CuS2Zn (space group Pmc21, no. 26) / PET-OMAD-S (machine-learned potential) / shear modulus (Hill average): 19.40 GPa / Young's modulus (Hill average): 53.92 GPa